Computed values

DFT-PBE run on sodium silicide (NaSi) (space group C2/c, No. 15), under biaxial strain of +2.4% in the (001) plane, other dimensions fixed finished: average electron effective mass = 0.29 m₀
DFT-PBE run on Ba2 O6 Pb1 Zr1 (space group Fm-3m, No. 225) finished: average electron effective mass = 0.38 m₀
rev-vdW-DF2 run on hexagonal boron nitride finished: average electron effective mass = 0.52 m₀
DFT-PBE run on Au3 K1 S2 (space group C2/m, No. 12), under biaxial strain of -2.25% in the (001) plane, other dimensions fixed finished: average electron effective mass = 0.39 m₀
optB88-vdW run on Ge1 O8 Si2 Sn1 (space group Imm2, No. 44), +1% strain applied along the [010] axis finished: average electron effective mass = 0.28 m₀
DFT (r2SCAN) run on ordered Mg0.75Zn0.25S (space group C2/m, No. 12) finished: average electron effective mass = 0.35 m₀
DFT-PBEsol run on GaAlSe3 (space group Pmn21) finished: average electron effective mass = 0.18 m₀
DFT (r2SCAN) run on ordered Si0.5Ge0.5 (space group Imm2, No. 44), under biaxial strain of +1% in the (010) plane, other dimensions fixed finished: average electron effective mass = 0.26 m₀